Computed values

Task: estimate the r²SCAN result for H-decorated Al vacancy near the interface of amorphous Al2O3 on amorphous InGaZnO4 (1.8 Å into the amorphous Al2O3 from interface 1) (remark: one site in one model; includes a wider rearrangement of the stack; not checked against measurements).
Answer: H binding energy relative to interstitial H 5.2 Å into a-Al2O3, positive if bound, E_F at midgap of a-InGaZnO4 1.21 eV and hydrogen binding energy with respect to interstitial H 5.2 Å into amorphous Al2O3 (positive = bound), Fermi level at the conduction-band minimum of amorphous InGaZnO4 1.21 eV